Calculated properties

formula; system; method; remark; result
ferroelectric Pca2_1 ZrO2(001) film sandwiched between W-terminated WN(0001) electrodes under short-circuit conditions; 8 cation layers, mismatch taken up by straining the NiAs-type WN, abrupt interfaces, no domain walls, P = 0 taken at cubic fluorite; RPBE on r2SCAN+rVV10 geometries; "the same calculation in r2SCAN+rVV10 missed its lab check; the electrode is strained by up to 6.8%; includes any change in the interface's bonding"; ΔΦB for electrons (P away from electrode − P toward electrode) 0.01 eV
a shorted capacitor of polar (Pca21) ZrO2 (001) between RhAl(110) electrodes; 8 cation planes thick, CsCl-type RhAl strained to fit the film, abrupt single-domain model, polarization counted from cubic fluorite; PBEsol on r2SCAN+rVV10 geometries; "the same calculation in r2SCAN+rVV10 missed its lab check; includes any change in the interface's bonding"; ΔΦB for electrons (P away from electrode − P toward electrode) -0.20 eV
shorted PbTiO3-based FeCAP (P4mm phase, (001) orientation) with Ag(001) electrodes; 17 cation planes thick, ending in TiO2, fcc Ag strained to fit the film, abrupt single-domain model; TASK on r2SCAN+rVV10 geometries; "the same calculation in r2SCAN+rVV10 missed its lab check; the electrode is strained by up to 5.0%; carriers spilled into the film in r2SCAN+rVV10, so barriers and fields reflect a pinned band edge, not the interface; includes any change in the interface's bonding"; ΔΦB for electrons (P away from electrode − P toward electrode) 1.32 eV
CoAl(110)/wz-AlN(0001)/CoAl(110) stack in short circuit; tFE = 8 cation layers, CoAl (CsCl type) strained to match the FE, single domain, abrupt metal/FE interfaces; LDA on r2SCAN+rVV10 geometries; "the same calculation in r2SCAN+rVV10 missed its lab check; includes any change in the interface's bonding"; ΔΦB for electrons (P away from electrode − P toward electrode) -0.44 eV
a shorted capacitor of wurtzite AlN (0001) between Cu(110) electrodes; 8 cation planes thick, fcc Cu strained to fit the film, abrupt single-domain model; LDA on r2SCAN+rVV10 geometries; "the same calculation in r2SCAN+rVV10 missed its lab check; includes any change in the interface's bonding"; ΔΦB for electrons (P away from electrode − P toward electrode) 1.14 eV
a shorted capacitor of wurtzite Al0.67Sc0.33N (0001) between C-ended TaC(111) electrodes; 8 cation planes thick, ordered alloy with zigzag chains of the rarer cation, rock-salt TaC strained to fit the film, abrupt single-domain model; LDA on r2SCAN+rVV10 geometries; "the same calculation in r2SCAN+rVV10 missed its lab check; includes any change in the interface's bonding"; ΔΦB for electrons (P away from electrode − P toward electrode) -0.35 eV
tetragonal BaTiO3(001) film (space group P4mm) between two short-circuited VO2-terminated SrVO3(001) electrodes; 17-cation-layer film, BaO termination, SrVO3 (cubic perovskite) strained to the film lattice, abrupt monodomain model; PBEsol on r2SCAN+rVV10 geometries; "the same calculation in r2SCAN+rVV10 missed its lab check; carriers spilled into the film in r2SCAN+rVV10, so barriers and fields reflect a pinned band edge, not the interface; includes any change in the interface's bonding"; ΔΦB for electrons (P away from electrode − P toward electrode) 0.54 eV
ferroelectric Pca2_1 HfO2(001) film sandwiched between Ti-terminated TiN(111) electrodes under short-circuit conditions; thickness: 8 cation planes, electrodes: TiN (B1) strained to the film, model: abrupt single-domain, P reference: cubic fluorite; TASK on r2SCAN+rVV10 geometries; "the same calculation in r2SCAN+rVV10 missed its lab check; includes any change in the interface's bonding"; ΔΦB for electrons (P away from electrode − P toward electrode) 0.02 eV
short-circuited RhAl/KNbO3/RhAl (001) heterostructure with Rh-terminated RhAl and with KNbO3 in the tetragonal P4mm phase; 17 cation layers, KO-terminated, CsCl-type RhAl strained to match the film, abrupt interfaces, single domain; PBEsol with a finer k-mesh on r2SCAN+rVV10 geometries; "the same calculation in r2SCAN+rVV10 missed its lab check; the electrode is strained by up to 5.6%; carriers spilled into the film in r2SCAN+rVV10, so barriers and fields reflect a pinned band edge, not the interface; includes any change in the interface's bonding"; ΔΦB for electrons (P away from electrode − P toward electrode) 0.68 eV
a shorted capacitor of wurtzite Al0.67Sc0.33N (0001) between Pt(111) electrodes; 8 cation planes thick, ordered alloy with zigzag chains of the rarer cation, at -2% biaxial strain, fcc Pt strained to fit the film, abrupt single-domain model; PBEsol with a finer k-mesh on r2SCAN+rVV10 geometries; "the same calculation in r2SCAN+rVV10 missed its lab check; includes any change in the interface's bonding"; ΔΦB for electrons (P away from electrode − P toward electrode) -0.39 eV
shorted BaTiO3-based FeCAP (P4mm phase, (001) orientation) with Pd(001) electrodes; 17 cation planes thick, ending in TiO2, fcc Pd strained to fit the film, abrupt single-domain model; RPBE on r2SCAN+rVV10 geometries; "the same calculation in r2SCAN+rVV10 missed its lab check; carriers spilled into the film in r2SCAN+rVV10, so barriers and fields reflect a pinned band edge, not the interface; includes any change in the interface's bonding"; ΔΦB for electrons (P away from electrode − P toward electrode) 0.58 eV
a shorted capacitor of wurtzite AlN (0001) between SrO-ended SrIrO3(001) electrodes; 8 cation planes thick, cubic perovskite SrIrO3 strained to fit the film, abrupt single-domain model; PBEsol on r2SCAN+rVV10 geometries; "the same calculation in r2SCAN+rVV10 missed its lab check; an electrode reconstructed; carriers spilled into the film in r2SCAN+rVV10, so barriers and fields reflect a pinned band edge, not the interface; includes any change in the interface's bonding"; ΔΦB for electrons (P away from electrode − P toward electrode) 2.75 eV
tetragonal PbTiO3(001) film (space group P4mm) between two short-circuited RuO2-terminated SrRuO3(001) electrodes; 17 cation planes thick, ending in PbO, cubic perovskite SrRuO3 strained to fit the film, abrupt single-domain model, with Sr in place of all the outermost cations at its top interface, at the top electrode; r2SCAN+rVV10; "this method missed its lab check; carriers spilled into the film in r2SCAN+rVV10, so barriers and fields reflect a pinned band edge, not the interface; sensitive to spin; a band edge is near the Fermi level in r2SCAN+rVV10, so carriers may spill into the film; includes any change in the interface's bonding"; "ΔΦB for electrons (P away from electrode − P toward electrode) 1.97 eV; change in electron Schottky barrier height on polarization reversal, scaled to a thick film (P away from minus toward the electrode) 3.56 eV; effective interfacial screening length 0.172 Å"
shorted parallel-plate capacitor made of (0001)-oriented WZ AlN and (100)-oriented, oxygen-terminated IrO2 electrodes; single polar domain, 8 cation layers thick, IrO2 (rutile structure) strained to the film's in-plane lattice; spin-polarized r2SCAN+rVV10 on geometries relaxed without spin; "the same calculation in r2SCAN+rVV10 missed its lab check; an electrode reconstructed; an interface reacted; includes any change in the interface's bonding"; ΔΦB for electrons (P away from electrode − P toward electrode) 0.30 eV
ferroelectric Pca2_1 Hf0.5Zr0.5O2(001) film sandwiched between Zr-terminated ZrN(111) electrodes under short-circuit conditions; 8 cation layers, ordered alloy, rock-salt ZrN strained to match the film, abrupt interfaces, single domain, polarization referenced to cubic fluorite; TASK on r2SCAN+rVV10 geometries; "the same calculation in r2SCAN+rVV10 missed its lab check; the electrode is strained by up to 6.7%; a band edge is near the Fermi level in r2SCAN+rVV10, so carriers may spill into the film; includes any change in the interface's bonding"; ΔΦB for electrons (P away from electrode − P toward electrode) 0.97 eV
w-AlN(0001) capacitor (Ni(111) electrodes, shorted, V = 0); 8 cation layers thick, fcc Ni strained to match the film, abrupt interfaces, single domain; PBEsol on r2SCAN+rVV10 geometries; "the same calculation in r2SCAN+rVV10 missed its lab check; includes any change in the interface's bonding"; ΔΦB for electrons (P away from electrode − P toward electrode) -0.23 eV
a shorted capacitor of tetragonal (P4mm) PbTiO3 (001) between Pt(001) electrodes; 17 cation planes thick, ending in TiO2, at -1% biaxial strain, fcc Pt strained to fit the film, abrupt single-domain model; PBEsol with a finer k-mesh on r2SCAN+rVV10 geometries; "the same calculation in r2SCAN+rVV10 missed its lab check; includes any change in the interface's bonding"; ΔΦB for electrons (P away from electrode − P toward electrode) 0.08 eV
short-circuited W(110)/Hf0.5Zr0.5O2(001)/W(110) capacitor with a polar Pca2_1 film; 8-cation-plane ordered alloy film, ε_biaxial = -2%, W (bcc) strained to match, abrupt contacts, single-domain state, P vs. cubic fluorite; r2SCAN+rVV10; "this method missed its lab check; includes any change in the interface's bonding"; "ΔΦB for electrons (P away from electrode − P toward electrode) -0.24 eV; change in electron Schottky barrier height on polarization reversal, scaled to a thick film (P away from minus toward the electrode) -0.22 eV; effective interfacial screening length -0.016 Å"
w-Al0.67Sc0.33N(0001) capacitor (Al(111) electrodes, shorted, V = 0); 8 cation planes thick, ordered alloy with zigzag chains of the rarer cation, fcc Al strained to fit the film, abrupt single-domain model, with 1/3 N added for each outermost cation at its top interface, at the top electrode; r2SCAN+rVV10; "this method missed its lab check; an electrode reconstructed; includes any change in the interface's bonding"; "ΔΦB for electrons (P away from electrode − P toward electrode) -0.02 eV; change in electron Schottky barrier height on polarization reversal, scaled to a thick film (P away from minus toward the electrode) -0.02 eV; effective interfacial screening length -0.001 Å"
tetragonal BaTiO3(001) film (space group P4mm) between two short-circuited SrO-terminated SrRuO3(001) electrodes; ferroelectric thickness 17 cation layers, TiO2 terminal planes, -2.2% strain along both in-plane axes, cubic perovskite SrRuO3 contacts strained to match the film, ideally abrupt interfaces, one domain; TASK on r2SCAN+rVV10 geometries; "the same calculation in r2SCAN+rVV10 missed its lab check; sensitive to spin; a band edge is near the Fermi level in r2SCAN+rVV10, so carriers may spill into the film; includes any change in the interface's bonding"; ΔΦB for electrons (P away from electrode − P toward electrode) 1.41 eV
shorted MIM structure with TiN(001) plates and a (001)-oriented P4mm BaTiO3 insulator; 17 cation planes thick, ending in BaO, rock-salt TiN strained to fit the film, abrupt single-domain model; r2SCAN+rVV10; "this method missed its lab check; the electrode is strained by up to 6.1%; carriers spilled into the film in r2SCAN+rVV10, so barriers and fields reflect a pinned band edge, not the interface; includes any change in the interface's bonding"; "ΔΦB for electrons (P away from electrode − P toward electrode) -0.47 eV; change in electron Schottky barrier height on polarization reversal, scaled to a thick film (P away from minus toward the electrode) -0.43 eV; effective interfacial screening length -0.055 Å"
MFM capacitor at 0 V (ferroelectric: Pca21 ZrO2 (001), both electrodes: Si-terminated NiSi2 (001)); tFE = 8 cation layers, NiSi2 (fluorite type) strained to match the FE, single domain, abrupt electrode/FE interfaces, P = 0 for cubic fluorite; PBEsol with a finer k-mesh on r2SCAN+rVV10 geometries; "the same calculation in r2SCAN+rVV10 missed its lab check; the electrode is strained by up to 5.8%; an electrode reconstructed; includes any change in the interface's bonding"; ΔΦB for electrons (P away from electrode − P toward electrode) 0.10 eV
short-circuited RuAl/KNbO3/RuAl (001) heterostructure with Ru-terminated RuAl and with KNbO3 in the tetragonal P4mm phase; 17 cation layers, NbO2-terminated, CsCl-type RuAl strained to match the film, abrupt interfaces, single domain; spin-polarized r2SCAN+rVV10 on geometries relaxed without spin; "the same calculation in r2SCAN+rVV10 missed its lab check; the electrode is strained by up to 5.8%; sensitive to the k-mesh; carriers spilled into the film in r2SCAN+rVV10, so barriers and fields reflect a pinned band edge, not the interface; includes any change in the interface's bonding"; ΔΦB for electrons (P away from electrode − P toward electrode) 0.88 eV
NiAl(110)/wz-AlN(0001)/NiAl(110) stack in short circuit; tFE = 8 cation layers, NiAl (CsCl type) strained to match the FE, single domain, abrupt metal/FE interfaces; LDA on r2SCAN+rVV10 geometries; "the same calculation in r2SCAN+rVV10 missed its lab check; the electrode is strained by up to 6.0%; includes any change in the interface's bonding"; ΔΦB for electrons (P away from electrode − P toward electrode) -0.39 eV